InAl$_2$N$_3$ (0 1 0) surface (Imm2), film thickness 14.6 Å; optB86b-vdW (remark: doubtful: it includes the strain energy of another functional's geometry); surface formation energy: 2.49 J m⁻²
Mg$_2$Pd$_3$Zn$_4$ (0 1 0) surface (C2/m), film thickness 7.8 Å; PET-OMat-S (machine-learned potential); surface formation energy: 1.09 J m⁻²